1. Y2TiNiCu2Al3 (Amm2): r2SCAN+rVV10 energy of formation -0.5 eV per atom
2. BaSc2O2 (I4/mmm): MACE-MPA-0 (machine-learned potential) volume 25 Å³ per atom
3. Mg2CdSn2Te5 (R3m): PBEsol (remark: doubtful) mean electronic relative permittivity 9.421, long-wavelength refractive index (mean over directions) 3.069
4. CoAg5 (Cmmm), cell parameters taken from PtAg5: r2SCAN mean distance to the nearest neighbour 2.837 Å, mean distance from the Co site to its 12 nearest neighbours 2.858 Å
5. BaSrBi2B2S8 (Cm): r2SCAN (remark: doubtful) mean electron mass 0.57 electron masses
6. NbTi2Mo5 (I4/mmm), cell parameters taken from NbW2Mo5: PBEsol density of states within about 0.2 eV of the Fermi level 1.030 states/eV per atom
7. NbRuRhAl (P4mm): PBEsol energy of formation -0.6 eV per atom
8. CdTiTa (P4/nmm): PBEsol (remark: without LO-TO splitting) top optical phonon 248 cm⁻¹
9. Cd2Si2P3Bi (C2): r2SCAN volume 24 Å³ per atom
10. Al3InO4Cl4 (Fmm2): HLE17 calculated band gap 4.9 eV
11. ordered Ge0.625Si0.375 (Cm), (010) biaxial strain, ε = -2%: HSE06 lattice constant a 12.83 Å, lattice constant b 3.987 Å, lattice constant c 6.701 Å, density 4.401 g/cm³, mean distance to the nearest neighbour 2.374 Å, shortest distance from Si to its first shell of neighbours 2.361 Å
12. GaAl3N2Sb2 (P3m1): r2SCAN+SOC density of states within about 0.2 eV of the Fermi level 0.211 states/eV per atom